compound & symmetry & method & saturation magnetization [T] \\
\hline
CsGeVCl₆ & P312 & r2SCAN+U+rVV10 & 0.082 \\